Calculated properties

Within r2SCAN, an In atom (bonded to 5 O; 2.97 Å from the defect) at an O vacancy holding one H (charge +1; as H on metal; the missing O was bonded to 2 In and 2 Zn; nearest metals Zn at 1.8 Å, Zn at 2.0 Å, In at 2.1 Å, In at 3.0 Å and In at 3.7 Å) in amorphous In-Zn oxide (In:Zn = 2:1) (remark: such values missed their lab check, which had only other elements; a learned potential made the glass; includes a lasting rearrangement of the glass) is found to have a nuclear quadrupole interaction constant C_Q(¹¹⁵In) of 191 MHz and a quadrupolar asymmetry parameter η_Q of 0.43.

Within r2SCAN+rVV10, the reaction Ni* + 2 Cl* + 2 H2(g) → NiH2(g) + 2 HCl(g) at the added Ni atom (originally bonded to 4 Cl) on (10-14) surface of NiCl2 with one extra NiCl2 unit (1.44 nm² cell) (remark: this method missed its lab check on which materials etch; another spin state is close in energy) is found to have an overall reaction energy, normalised to the number of atoms removed of 4.57 eV.

Within r2SCAN+rVV10, SiH2I2 on Si0.5Ge0.5(100) where every dimer has OH on its Si atom and H on its Ge atom, these alternating sides along the row (coverage 0.82 per nm², reacted: split into SiH2I (on Ge) and I (on Si), 1 I-Si bond opened) (remark: not checked against measurements; one random arrangement of the alloy; other products may be lower) is found to have a reactive adsorption energy E_ads vs. gas-phase adsorbate (more negative = stronger binding) of -0.73 eV.

PF3 adsorbed on Al/Rh-terminated RhAl(110) precovered with 4.0 Al(CH3) per nm² (1.01 nm² cell) was studied in optB88-vdW//rev-vdW-DF2 (remark: the same calculation in rev-vdW-DF2 missed its lab check on clean surfaces), where its E_ad (negative = bound) equals -1.76 eV and its adsorption energy difference from the bare surface (positive if weaker) equals -0.06 eV.

An ordered monolayer of the amine C8H19N (R-NH2 → RNH2*, R = octyl) on bare β-Ga2O3(010) (2.91 molecules per nm², 2 per cell) was studied in rev-vdW-DF2 (remark: this kind of calculation missed its lab check; includes a rearrangement of the surface), where its SAM thickness (uncoated surface's top atom to molecules' top atom, H atoms excluded) equals 6.8 Å.

wurtzite GaN with Be on 25% of the cation sites and Ge on 25% of the cation sites (stress-free, one quasi-random Ga24Be12Ge12N48 cell) was studied in r2SCAN+rVV10, where its mean BEC of N perpendicular to c equals -2.54 e and its mean c-axis Born effective charge of N equals -2.67 e.

The band of the bend of SiH bonded to three Si (4 modes per cell) beside the reacting site before the step SiHCl3(g) → SiHCl2* + Cl* (at two bonded surface atoms (bare Ge and bare Ge)) on otherwise H-passivated (110) surface of Si (1.3 nm² cell) was studied in PBEsol, where its intensity-weighted mean harmonic frequency equals 585 1/cm.

Within HSE06-D3(BJ), the band of the O-H stretch of weakly hydrogen-bonded OH bonded to Si (the higher in wavenumber of 2 such; 2 modes per cell) at the reacting site before the step O-SiMe3* + SiCl4 → O-SiCl3* + SiMe3Cl (earlier: SiMe3(NMe2) binds at O-H and loses NMe2 as HNMe2) on SiO2(101) (α-cristobalite, 4.9 single silanols/nm²) (1.6 nm² cell) (remark: such values missed their lab check in r2SCAN+rVV10) is found to have an intensity-weighted mean harmonic frequency of 3824 1/cm.

tetragonal MoSi2(110) (Mo/Si-terminated) with H in a subsurface interstitial site (1.9 H atoms/nm², most stable site 2.15 to 4.3 Å deep) was studied in rev-vdW-DF2, where its maximum atomic displacement d_max in the host equals 0.21 Å and its lattice distortion energy of the host equals 0.31 eV.

the second saddle point on the aqueous HCl pathway breaking the Zr-N bond of Zr(OH)3-NHZr(OH)3, a cluster model of a surface-oxidised nitride of Zr (3 further explicit waters, etchant at 1 mol/L, its parts already together, a path on which the metal first binds the new group; at this point: Zr-N breaks) was studied in B3LYP-D4/C-PCM, where its d(Zr–N) for the bond to the leaving group equals 3.509 Å and its modulus of the imaginary frequency ω_i equals 67 1/cm.

A surface Mo atom (bonded to 2 O and 10 Mo, and to Cl of the adsorbate; 1.1 Å below the adsorbate-free surface's top heavy atom; one of 2 alike) beside reacted WCl5 (split into Cl4W (on Mo and O) and Cl (on Mo)) on Mo(110), with half a layer of O in threefold hollows (2×1) (coverage 0.89 per nm²) was studied in r2SCAN on r2SCAN+rVV10 geometries (remark: other products may be lower), where its ground-state q_Bader(Mo) equals 0.69 e, its atoms-in-molecules (AIM) charge on Mo with the core vacancy present and its charge counted equals 0.22 e and its initial-state Mo 3d5/2 CLS range over like atoms (max − min) equals 0.13 eV.

Within HSE06-D3(BJ)//r2SCAN+rVV10, the reaction O-H* + Cu(hfac)2 → O-Cu(hfac)* + Hhfac (first ligand exchange) on hydroxylated α-Al2O3(0001), with 15.3 bridging OH per nm² (1.37 nm² cell) (remark: not checked against measurements) is found to have an E_ads before reaction (negative = bound) of -1.94 eV, an energy of the separated products relative to the separated reactants of 0.19 eV, a reaction energy from separated reactants to separated products, best site found of -0.27 eV, a reaction energy from separated reactants to adsorbed products, before desorption of -0.82 eV and a desorption energy of the gaseous product of 1.01 eV.